Calculated properties

Mg3AsI3 in P-3m1 / hybrid DFT (HSE06) / theoretical band gap 2.80 eV
scandium rhodium germanide ScRhGe in Pnma / DFT (r2SCAN) / formation energy -1.05 eV per atom
Ac3O4 in P-31m, (0001) surface / DFT (r2SCAN) / work function 2.99 eV
iron cobalt silicide Fe5Co6Si in Immm / DFT (r2SCAN) / volume 11.3 Å³ per atom